Computed values

Formula; Symmetry; Method; Remark; Transverse speed of sound in a polycrystal [km/s]; Elastic Debye temperature [K]
Si11Ge; C2; DFT (PBEsol); -; 4.496; 562.4
monoclinic Cd5HgS3TeSe2; Cm; Stillinger-Weber (force field); -; 2.279; 250.9
Ag2In2S3O; Pm; DFT (PBEsol); -; 2.001; 245.3
ZrTiZn4Al10; P-1; PET-OMAD-S (machine-learned potential); doubtful; 2.823; 372.7
triclinic CsAgRuBr5Cl; P1; PET-OMat-S (machine-learned potential); -; 0.933; 92.95
orthorhombic Ti6V6MnCu2; Fmmm; PET-OMat-S (machine-learned potential); -; 2.314; 320.6
monoclinic MnPd4Pt; C2/m; PET-OMat-S (machine-learned potential); not the ground state; 2.035; 273.9
Mo4CoGaSe7S; R3m; PET-OMat-S (machine-learned potential); -; 2.389; 293.5
hexagonal Sc2Fe3Cu; P6_3/mmc; DFT (PBEsol); -; 2.972; 414.1
orthorhombic CoAg3Ti3Al; C222; MACE-MPA-0 (machine-learned potential); doubtful: it relaxed to a cell whose proportions differ from the given one's by over 8%; 2.226; 296.4
Co4AsP3S4; Cm; PET-OMat-S (machine-learned potential); -; 4.343; 594.0
tetragonal Ta5VCr2; I4/mmm; MACE-MPA-0 (machine-learned potential); -; 2.207; 293.4
orthorhombic LaPtNi2Pd2; Cmmm; DFT (PBEsol); -; 2.478; 325.3
Zn5Hg3Se4Te4; Cm; PET-OMAD-S+D3(BJ) (machine-learned potential); -; 1.599; 179.4
monoclinic LaLu3Te2SeS; Pm; r2SCAN meta-GGA; -; 2.059; 232.2
trigonal Sc4Co6InGa; P-3m1; PET-OMat-S (machine-learned potential); -; 2.207; 300.9
tetragonal Hg2MgZnSe4; I-4; r2SCAN meta-GGA; -; 1.689; 188.7
Cu2Ni3Pd2; Cm; MACE-MPA-0 (machine-learned potential); -; 2.536; 363.6
triclinic Zn6S2TeSe3; P1; Stillinger-Weber (force field); -; 2.593; 304.5
monoclinic LiSrMgSiN3; C2/m; DFT (PBEsol); -; 4.388; 626.6
hexagonal TaNbPd6; P-6m2; r2SCAN meta-GGA; -; 2.679; 360.1
Zr2Ti2Fe2As3; Amm2; PET-OMat-S (machine-learned potential); doubtful: it relaxed to a cell whose proportions differ from the given one's by over 8%; 3.218; 424.3
orthorhombic ZnCd3SSe2Te; Amm2; Stillinger-Weber (force field); -; 2.299; 254.4
monoclinic Ti7Fe5Co; Cm; SevenNet-0 (machine-learned potential); -; 2.118; 299.7